Simulation summary

Q: What does r2SCAN give for MgInCrS4 (magnesium indium chromium sulfide) (space group Imma, No. 74)?
A: The formation energy is -1.1 eV/atom.

Q: What does HSE06 give for a neutral O vacancy in Ag2ZrTeO6 (space group R3, No. 146) (O-rich)?
A: The formation energy is 2.5 eV.

Q: What does r2SCAN give for SmCo4B (samarium cobalt boride) (space group P6/mmm, No. 191)?
A: The energy of the cheapest swap of two unlike atoms is 1.57 eV.

Task: estimate the r2SCAN result for HoCu2Ge2 (holmium copper germanide) (space group I4/mmm, No. 139).
Answer: density 8.82 g/cm³, energy above competing phases -32 meV/atom and states at Fermi level 0.21 per eV per atom

Task: estimate the r2SCAN result for V16Se15Cl (space group Fmm2, No. 42).
Answer: volume 18 Å³/atom

Q: What does the study of a defect (r²SCAN, against HSE06's band edges) give for a P-for-Si substitution in 4H-SiC?
A: The defect's formation energy in mid-gap, under the growth that favours it is 0.18 eV.

Q: What does r²SCAN+rVV10 give for Pu8P4HCl8 (space group R3m, No. 160)?
A: The density is 7.44 g/cm³, the cohesive energy is 4.59 eV/atom and the states at Fermi level is 0.524 per eV per atom.

Task: estimate the PBEsol result for D022-TiGa3.
Answer: density 7.01 g/cm³, energy above competing phases -50 meV/atom and states at Fermi level 0.35 per eV per atom